ScGa (Cmcm) by r²SCAN => total magnetic moment per atom 0.10 μB/atom
BaEuO5Sc2 (P4/mmm, No. 123) by GGA-PBE => total magnetic moment per atom 0.00 μB/atom
Pt3S6Si2 (R-3m, No. 166) by r2SCAN+rVV10 => total magnetic moment per atom 0.00 μB/atom
BMnV (P-62m, No. 189) by GGA-PBE => total magnetic moment per atom 0.00 μB/atom
F3KLi2 (Immm, No. 71) by r²SCAN => total magnetic moment per atom 0.00 μB/atom
F4RbV (P4/mbm, No. 127) by r²SCAN (remark: the magnetic order is undecided) => total magnetic moment per atom 0.33 μB/atom
BaN2 (I4/mmm, No. 139) by r2SCAN+rVV10 => total magnetic moment per atom 0.00 μB/atom
O4SiTh (I41/amd, No. 141) by r2SCAN0 => total magnetic moment per atom 0.00 μB/atom
Se4ThZn2 (Cccm, No. 66) by r²SCAN => total magnetic moment per atom 0.00 μB/atom
CaAu2(CN)4 (C2/m) by r²SCAN => total magnetic moment per atom 0.00 μB/atom
Cs3I3O7 (P1, No. 1) by r2SCAN+rVV10 => total magnetic moment per atom 0.00 μB/atom
berdesinskiite (O5TiV2) by r²SCAN => total magnetic moment per atom 0.50 μB/atom
AsPrTe (Pnma, No. 62) by GGA-PBE (remark: 4f moments left out) => total magnetic moment per atom 0.00 μB/atom
O4PbSr2 (Pbam, No. 55) by r²SCAN => total magnetic moment per atom 0.00 μB/atom
Ba2Cl4O4 (Pmn21, No. 31) by r²SCAN => total magnetic moment per atom 0.00 μB/atom
O2Sn (P-31m, No. 162) by r2SCANh => total magnetic moment per atom 0.00 μB/atom
F6GeKLi (P312, No. 149) by r²SCAN => total magnetic moment per atom 0.00 μB/atom
Mo3Sb7 (Im-3m) by r2SCAN+D4 => total magnetic moment per atom 0.00 μB/atom
Ba2CdO6W (I4/m, No. 87) by r²SCAN => total magnetic moment per atom 0.00 μB/atom
Bi3Hg2In4 (R-3m, No. 166) by r²SCAN => total magnetic moment per atom 0.00 μB/atom
Na2PtAs2 (Cmcm) by r2SCAN+rVV10 => total magnetic moment per atom 0.00 μB/atom
CuKMnS2 (Cccm, No. 66) by GGA-PBE => total magnetic moment per atom 0.00 μB/atom
EuGaF5 (P21) by r2SCAN+rVV10 (remark: the magnetic order is undecided) => total magnetic moment per atom 1.00 μB/atom
Gd4H4N (P-3m1, No. 164) by r²SCAN => total magnetic moment per atom 0.00 μB/atom